{"compound": "a-InGaZnO4 at a low density of 4.75 g/cm³", "system": "Zn atom (bonded to 3 O; 3.82 Å from the defect) at an O vacancy (charge +2; the missing O was bonded to 3 In and 1 Ga; nearest metals In at 2.0 Å, Ga at 2.2 Å, In at 2.4 Å, In at 2.8 Å and Zn at 3.5 Å)", "method": "LAK on r²SCAN geometries", "remark": "such values missed their lab check; a learned potential made the glass", "zinc-67 quadrupolar coupling C_Q [MHz]": -45.5}
{"compound": "amorphous In-Ga-Zn oxide (In:Ga:Zn = 4:2:3)", "system": "Zn atom (bonded to 5 O; 2.31 Å from the defect) at interstitial H (charge -1; as a hydroxyl; nearest metals Zn at 2.3 Å, Zn at 2.3 Å, Zn at 2.5 Å, In at 2.7 Å and In at 3.1 Å)", "method": "LAK on r²SCAN geometries", "remark": "such values missed their lab check; a learned potential made the glass; it may ionize in a larger cell; metals trap two of the electrons, and in HSE06 such forms are almost never as stable as charge +1", "zinc-67 quadrupolar coupling C_Q [MHz]": 11.2}